formula, space group, case, lab value, functional, theoretical band gap [eV]
PbCdTe2, #8, -, -, GGA-PBEsol, 0.00
ZnO (zinc(II) oxide), #136, uniaxial [001] strain of +1%, "unstrained ZnO (wurtzite, P63mc): band gap 3.37 eV (bulk)", r2SCAN meta-GGA, 1.16
YSc4InN6, Cm, +2% biaxial strain in the (100) plane, -, HSE06 hybrid DFT, 1.50
SrZrO2Se, #123, lattice parameters set to SrZrO2S values, -, GW (G0W0@PBEsol), 2.85